DFT results

the Al1 As5 In4 (11-20) surface (#160) (4.2 Å thick film) was studied in PET-MAD-S 1.6 (machine-learned potential), where its surface energy equals 0.51 J m⁻². Within MACE-MPA-0 (machine-learned potential), the In3 Lu1 (111) surface (#221) (7.7 Å thick film) is found to have a surface energy of 0.62 J m⁻². The (100) surface of MoNi3 (Pmmn) (4.2 Å film) was studied in DFT-PBE, where its surface energy equals 2.14 J m⁻². the B2 V3 (100) surface (#127) (5.7 Å thick film) was studied in DFT-r2SCAN (remark: doubtful: it includes the strain energy of another functional's geometry), where its surface energy equals 4.13 J m⁻².